Computed values

## reaction GeH₂(SiH₃)-SiH₃ + HO₂⁻ (aq, Ge-Si cleavage, anion O-O bond kept, SiGe cluster model), 3 additional explicit water molecules, 1 M etchant, direct pathway without adduct formation
ωB97M-V/SMD//B3LYP-D4 results
remark: this method missed its lab check; rough, as its top isn't a saddle; ωB97M-V's barriers for Ge and SiGe are far above those from measured etch rates
contribution of the gas-phase electronic energy to Δ‡G at T = 25 °C: 18.9 kJ mol⁻¹
implicit solvation term in ΔG‡ (25 °C): 50.0 kJ mol⁻¹
vibrational zero-point term in the activation Gibbs energy at T = 25 °C: 1.4 kJ mol⁻¹
ΔH‡_thermal (25 °C, excl. ZPE): 2.7 kJ mol⁻¹
entropic component of the activation free energy (−TΔS, 25 °C): 45.8 kJ mol⁻¹

## a-SiO₂ with Si-CH₃ species at an areal density of 4.1 nm⁻², etch step (*O)2Si(CH3)2 + HF(g) + H2O(g) → (*O)SiF(CH3)2 + *OH + H2O(g) (HF breaking the Si-O back bond, with H2O as the proton's relay), reacting Si: initial d(Si-O) = 1.64, 1.65 Å, d(Si-C) = 1.84, 1.85 Å, 1.65 Å bond broken, 1.45 nm² supercell
HSE06-D3(BJ)//r2SCAN+rVV10 results
remark: not checked against measurements; a lower adsorbed state, with the proton already passed, may exist; one patch of a glass that a learned potential made; one site of one small amorphous model
E(slab with both reactants co-adsorbed) − E(slab) − ΣE(isolated molecules): -1.06 eV

## anatase TiO2 with 4 Ga for Ti and 4 Ta for Ti in 8 formula units, lowest arrangement found, stress-free, space group P2/c, the ideal anatase cell's axes a ≤ b
LDA results
remark: the same calculation in PBEsol on the r2SCAN+rVV10 structure missed its lab check
ion-clamped dielectric constant in the a direction: 4.47
high-frequency relative permittivity ε_∞ in the b direction: 4.47
ε_∞ along c: 4.50

## gas-phase reaction InH2F → InH2 + F
CCSD(T)//PBE0-D3(BJ) results
remark: not checked against measurements
reaction enthalpy for bond cleavage at 298 K: 495.4 kJ mol⁻¹

## hydrogen-terminated silicon (111) with one hydrogen atom on each outermost silicon atom, C atom (in C9H24HfN3; bonded to 3 H and N; one of 3 alike) of the adsorbed product of the step Si-H* + Hf(NEtMe)4 → Si-Hf(NEtMe)3* + HNEtMe, adsorption density 0.87 nm⁻²
PBEsol ΔSCF on r2SCAN+rVV10 geometries results
remark: not checked against measurements; the product may have lower forms
carbon 1s core-level shift (CLS) from the C site with 3 H and one N as nearest neighbours in an isolated Hf(NEtMe)4 molecule: -0.12 eV

## 3C-SiC in F-43m, interstitial Al, charge +3, no free-carrier scattering, 1e20 defects/cm³, 300 K, relaxation-time approximation
PBEsol (partly with r2SCAN force constants) + T-matrix and Boltzmann transport results
remark: the same calculation in r2SCAN missed its lab check on dopants that give free carriers; the defect's scattering is probably a little low; may not be converged in the phonon mesh
phonon frequency at 50% thermal conductivity accumulation: 3.5 THz
phonon MFP at 50% thermal conductivity accumulation: 940 nm

## gaseous GeFCl⁻, doublet, anion of: chlorofluorogermylene
ωB97X-D3(BJ) results
Ge partial atomic charge (Hirshfeld): -0.22 e
F partial atomic charge (Hirshfeld): -0.36 e
Cl partial atomic charge (Hirshfeld): -0.42 e
Hirshfeld atomic spin population of germanium: 0.88
Hirshfeld atomic spin population of fluorine: 0.05
Hirshfeld atomic spin population of chlorine: 0.07

## OH-terminated amorphous HfO₂ (6.7 OH nm⁻²), MoCl5 adsorbed on a full inhibitor layer of 3-hexyne (bound by hexyne + H* → C6H11*; 2.5 per nm²), supercell area of 1.19 nm²
optB88-vdW//r2SCAN+rVV10 results
remark: not checked against measurements; one patch of a glass that a learned potential made; the adsorbed precursor is ionized, so this holds only at about one per cell
adsorption energy for molecular (undissociated) adsorption, negative if favourable: -1.01 eV